Within rev-vdW-DF2//r2SCAN+rVV10, NO on a Si(100)-(2×1) slab whose dimer atoms each carry one F (coverage 0.85 per nm², reacted: its N on 2 Si, its O on 1 Si, inserted into a surface bond, and in the surface 2 Si-Si bonds opened) (remark: not checked against measurements; other products may be lower) is found to have a reactive adsorption energy from the gas (negative if exothermic) of -1.90 eV.